DFT results

[PBEsol on rescaled r2SCAN geometries] CoSi₂ (Fm3̄m), free-standing 1.13 nm thick (110) film, slab of 6 atomic layers, ordered O adlayer (5 atoms/nm²) on the top surface, 300 K, transport along [11̄0] (remark: not checked against measurements): ballistic conductance per width = 8.85 G₀/nm, ballistic conductance per cross-sectional area = 0.609 ×10¹⁵ S/m², ratio to the bulk's ballistic conductance per area = 0.757, ratio to the bulk's conductivity (at the same constant relaxation time) = 0.495, ratio to the clean film's ballistic conductance (along the same crystal direction) = 0.922